crystal; symmetry; system; functional; result
PdNaPS₄; I4/mcm; temperature: 300 K; DFT (r2SCAN); "lattice thermal conductivity 1.8 W m-1 K-1; lattice thermal conductivity κl in the absence of isotopic disorder 1.9 W m-1 K-1; lattice contribution to the thermal conductivity with 100 nm grains 1.5 W m-1 K-1; phonon thermal diffusivity 1.2 mm²/s; CV 1.51 MJ/(m³ K); anharmonic phonon line width in % of frequency (heat-capacity-weighted average) 6.0"
NiP₂O₆ (nickel(II) metaphosphate); C2/c; temperature: 300 K; r2SCAN+U; "a-axis lattice thermal conductivity 6.5 W m-1 K-1; lattice thermal conductivity along the b axis 6.0 W m-1 K-1; lattice part of the thermal conductivity along c 12 W m-1 K-1"
ZnSrPF; P4/nmm; temperature: 600 K; DFT (r2SCAN); "lattice thermal conductivity 2.9 W m-1 K-1; lattice thermal conductivity κl in the absence of isotopic disorder 2.9 W m-1 K-1; lattice contribution to the thermal conductivity with 100 nm grains 2.3 W m-1 K-1; phonon thermal diffusivity 1.3 mm²/s; CV 2.23 MJ/(m³ K); anharmonic phonon line width in % of frequency (heat-capacity-weighted average) 4.8"
ZnAl2Te4; I-4; at 300 K; r2SCAN+rVV10; "lattice thermal conductivity 6.3 W m-1 K-1; lattice thermal conductivity κl in the absence of isotopic disorder 6.5 W m-1 K-1; lattice contribution to the thermal conductivity with 100 nm grains 3.3 W m-1 K-1; phonon thermal diffusivity 4.9 mm²/s; CV 1.28 MJ/(m³ K); anharmonic phonon line width in % of frequency (heat-capacity-weighted average) 0.70"
Bi₂ErO₄Cl; P4/mmm; temperature: 300 K; DFT (r2SCAN); "lattice thermal conductivity 6.5 W m-1 K-1; lattice thermal conductivity κl in the absence of isotopic disorder 6.5 W m-1 K-1; lattice contribution to the thermal conductivity with 100 nm grains 4.8 W m-1 K-1; phonon thermal diffusivity 3.0 mm²/s; CV 2.13 MJ/(m³ K); anharmonic phonon line width in % of frequency (heat-capacity-weighted average) 2.8"
BaAl₂S₄ (barium aluminum sulfide); Cccm; temperature: 600 K; r2SCAN+rVV10; "a-axis lattice thermal conductivity 4.5 W m-1 K-1; lattice thermal conductivity along the b axis 1.5 W m-1 K-1; lattice part of the thermal conductivity along c 1.4 W m-1 K-1"
CdBi₂PbO₆; R3; temperature: 300 K; DFT (r2SCAN); "a-axis lattice thermal conductivity 2.8 W m-1 K-1; lattice thermal conductivity along the b axis 2.8 W m-1 K-1; lattice part of the thermal conductivity along c 2.6 W m-1 K-1"
LiNb₃O₈ (lithium triniobate); C2/c; temperature: 300 K; DFT (r2SCAN); "lattice thermal conductivity 2.6 W m-1 K-1; lattice thermal conductivity κl in the absence of isotopic disorder 2.6 W m-1 K-1; lattice contribution to the thermal conductivity with 100 nm grains 2.2 W m-1 K-1; phonon thermal diffusivity 0.95 mm²/s; CV 2.71 MJ/(m³ K); anharmonic phonon line width in % of frequency (heat-capacity-weighted average) 4.4"
BaMg(SO4)2; R-3; at 300 K; DFT (r2SCAN); "a-axis lattice thermal conductivity 3.0 W m-1 K-1; lattice thermal conductivity along the b axis 3.0 W m-1 K-1; lattice part of the thermal conductivity along c 1.8 W m-1 K-1"
ordered Sn₀.₂₅Ge₀.₇₅S; Pm; temperature: 600 K; r2SCAN+rVV10; "a-axis lattice thermal conductivity 1.2 W m-1 K-1; lattice thermal conductivity along the b axis 3.4 W m-1 K-1; lattice part of the thermal conductivity along c 0.74 W m-1 K-1"
ZrOTe; P4/nmm; temperature: 600 K; r2SCAN+rVV10; "lattice thermal conductivity 4.9 W m-1 K-1; lattice thermal conductivity κl in the absence of isotopic disorder 4.9 W m-1 K-1; lattice contribution to the thermal conductivity with 100 nm grains 3.4 W m-1 K-1; phonon thermal diffusivity 2.4 mm²/s; CV 2.00 MJ/(m³ K); anharmonic phonon line width in % of frequency (heat-capacity-weighted average) 3.8"
Cu₂Sr₂TeO₆Br₂; P2₁/c; temperature: 600 K; DFT (r2SCAN); "a-axis lattice thermal conductivity 0.47 W m-1 K-1; lattice thermal conductivity along the b axis 1.2 W m-1 K-1; lattice part of the thermal conductivity along c 0.85 W m-1 K-1"
spinel Rh₂CdO₄; -; temperature: 600 K; DFT (r2SCAN); "lattice thermal conductivity 11 W m-1 K-1; lattice thermal conductivity κl in the absence of isotopic disorder 12 W m-1 K-1; lattice contribution to the thermal conductivity with 100 nm grains 7.3 W m-1 K-1; phonon thermal diffusivity 3.6 mm²/s; CV 3.15 MJ/(m³ K); anharmonic phonon line width in % of frequency (heat-capacity-weighted average) 1.2"
Ca₂P₂Se₆; P2₁/c; temperature: 300 K; DFT (r2SCAN); "lattice thermal conductivity 0.92 W m-1 K-1; lattice thermal conductivity κl in the absence of isotopic disorder 0.92 W m-1 K-1; lattice contribution to the thermal conductivity with 100 nm grains 0.74 W m-1 K-1; phonon thermal diffusivity 0.61 mm²/s; CV 1.50 MJ/(m³ K); anharmonic phonon line width in % of frequency (heat-capacity-weighted average) 3.1"
Ga₅Ac₃PbO₁₄; P321; temperature: 300 K; DFT (r2SCAN); "lattice thermal conductivity 1.3 W m-1 K-1; lattice thermal conductivity κl in the absence of isotopic disorder 1.3 W m-1 K-1; lattice contribution to the thermal conductivity with 100 nm grains 1.2 W m-1 K-1; phonon thermal diffusivity 0.57 mm²/s; CV 2.29 MJ/(m³ K); anharmonic phonon line width in % of frequency (heat-capacity-weighted average) 3.7"
RbLaW₂O₈ (rubidium lanthanum tungstate); C2/m; temperature: 300 K; DFT (r2SCAN); "lattice thermal conductivity 2.3 W m-1 K-1; lattice thermal conductivity κl in the absence of isotopic disorder 2.3 W m-1 K-1; lattice contribution to the thermal conductivity with 100 nm grains 1.8 W m-1 K-1; phonon thermal diffusivity 1.1 mm²/s; CV 2.16 MJ/(m³ K); anharmonic phonon line width in % of frequency (heat-capacity-weighted average) 2.4"
LiLa2NbO6; P21/c; at 300 K; DFT (r2SCAN); "a-axis lattice thermal conductivity 2.2 W m-1 K-1; lattice thermal conductivity along the b axis 1.6 W m-1 K-1; lattice part of the thermal conductivity along c 2.2 W m-1 K-1"
Zr₃Ca₅F₂₂; P2₁2₁2; temperature: 300 K; DFT (r2SCAN); "a-axis lattice thermal conductivity 1.6 W m-1 K-1; lattice thermal conductivity along the b axis 1.5 W m-1 K-1; lattice part of the thermal conductivity along c 1.2 W m-1 K-1"
ordered In₀.₂₅Ga₁.₇₅O₃; P-1; temperature: 600 K; DFT (r2SCAN); "lattice thermal conductivity 5.4 W m-1 K-1; lattice thermal conductivity κl in the absence of isotopic disorder 5.4 W m-1 K-1; lattice contribution to the thermal conductivity with 100 nm grains 3.8 W m-1 K-1; phonon thermal diffusivity 1.5 mm²/s; CV 3.48 MJ/(m³ K); anharmonic phonon line width in % of frequency (heat-capacity-weighted average) 3.1"
kyanite (Al₂SiO₅); -; temperature: 600 K; DFT (r2SCAN); "a-axis lattice thermal conductivity 11 W m-1 K-1; lattice thermal conductivity along the b axis 9.9 W m-1 K-1; lattice part of the thermal conductivity along c 11 W m-1 K-1"
CrFeMgO₄; P4₁22; temperature: 300 K; r2SCAN+U; "lattice thermal conductivity 34 W m-1 K-1; lattice thermal conductivity κl in the absence of isotopic disorder 34 W m-1 K-1; lattice contribution to the thermal conductivity with 100 nm grains 14 W m-1 K-1; phonon thermal diffusivity 12 mm²/s; CV 2.93 MJ/(m³ K); anharmonic phonon line width in % of frequency (heat-capacity-weighted average) 0.55"
Hf₃CeO₈; P-1; temperature: 600 K; DFT (r2SCAN); "lattice thermal conductivity 2.1 W m-1 K-1; lattice thermal conductivity κl in the absence of isotopic disorder 2.1 W m-1 K-1; lattice contribution to the thermal conductivity with 100 nm grains 1.9 W m-1 K-1; phonon thermal diffusivity 0.66 mm²/s; CV 3.16 MJ/(m³ K); anharmonic phonon line width in % of frequency (heat-capacity-weighted average) 6.2"
NbNaS₆; Cc; temperature: 300 K; DFT (r2SCAN); "a-axis lattice thermal conductivity 0.55 W m-1 K-1; lattice thermal conductivity along the b axis 0.55 W m-1 K-1; lattice part of the thermal conductivity along c 2.0 W m-1 K-1"
BeZnS₂; P3m1; temperature: 600 K; DFT (r2SCAN); "lattice thermal conductivity 12 W m-1 K-1; lattice thermal conductivity κl in the absence of isotopic disorder 12 W m-1 K-1; lattice contribution to the thermal conductivity with 100 nm grains 6.6 W m-1 K-1; phonon thermal diffusivity 5.1 mm²/s; CV 2.32 MJ/(m³ K); anharmonic phonon line width in % of frequency (heat-capacity-weighted average) 2.0"
SnCu₄P₁₀; R3m; temperature: 300 K; DFT (r2SCAN); "a-axis lattice thermal conductivity 2.4 W m-1 K-1; lattice thermal conductivity along the b axis 2.4 W m-1 K-1; lattice part of the thermal conductivity along c 2.9 W m-1 K-1"
double perovskite OsNd₂LiO₆; -; temperature: 300 K; DFT (r2SCAN); "lattice thermal conductivity 3.7 W m-1 K-1; lattice thermal conductivity κl in the absence of isotopic disorder 3.7 W m-1 K-1; lattice contribution to the thermal conductivity with 100 nm grains 2.6 W m-1 K-1; phonon thermal diffusivity 1.4 mm²/s; CV 2.70 MJ/(m³ K); anharmonic phonon line width in % of frequency (heat-capacity-weighted average) 3.1"
MnLiSb; P4/nmm; temperature: 300 K; DFT (r2SCAN); "lattice thermal conductivity 6.9 W m-1 K-1; lattice thermal conductivity κl in the absence of isotopic disorder 7.0 W m-1 K-1; lattice contribution to the thermal conductivity with 100 nm grains 3.9 W m-1 K-1; phonon thermal diffusivity 4.1 mm²/s; CV 1.71 MJ/(m³ K); anharmonic phonon line width in % of frequency (heat-capacity-weighted average) 1.3"
Ge2P2S6; P21/c; at 600 K; DFT (r2SCAN); "a-axis lattice thermal conductivity 1.4 W m-1 K-1; lattice thermal conductivity along the b axis 0.55 W m-1 K-1; lattice part of the thermal conductivity along c 0.93 W m-1 K-1"
MnLaSbO; P4/nmm; temperature: 300 K; DFT (r2SCAN); "lattice thermal conductivity 6.3 W m-1 K-1; lattice thermal conductivity κl in the absence of isotopic disorder 6.3 W m-1 K-1; lattice contribution to the thermal conductivity with 100 nm grains 4.1 W m-1 K-1; phonon thermal diffusivity 3.6 mm²/s; CV 1.76 MJ/(m³ K); anharmonic phonon line width in % of frequency (heat-capacity-weighted average) 1.4"
tokyoite (Ba₂MnV₂O₉H); -; temperature: 300 K; r2SCAN+U; "lattice thermal conductivity 1.4 W m-1 K-1; lattice thermal conductivity κl in the absence of isotopic disorder 1.4 W m-1 K-1; lattice contribution to the thermal conductivity with 100 nm grains 1.2 W m-1 K-1; phonon thermal diffusivity 0.64 mm²/s; CV 2.19 MJ/(m³ K); anharmonic phonon line width in % of frequency (heat-capacity-weighted average) 3.4"
AgSi₂BO₆; C2/c; temperature: 300 K; DFT (r2SCAN); "lattice thermal conductivity 4.1 W m-1 K-1; lattice thermal conductivity κl in the absence of isotopic disorder 4.1 W m-1 K-1; lattice contribution to the thermal conductivity with 100 nm grains 3.8 W m-1 K-1; phonon thermal diffusivity 1.9 mm²/s; CV 2.15 MJ/(m³ K); anharmonic phonon line width in % of frequency (heat-capacity-weighted average) 3.1"
CrCaB₃O₇; Cmme; temperature: 300 K; r2SCAN+U; "lattice thermal conductivity 10 W m-1 K-1; lattice thermal conductivity κl in the absence of isotopic disorder 10 W m-1 K-1; lattice contribution to the thermal conductivity with 100 nm grains 7.0 W m-1 K-1; phonon thermal diffusivity 3.9 mm²/s; CV 2.66 MJ/(m³ K); anharmonic phonon line width in % of frequency (heat-capacity-weighted average) 1.3"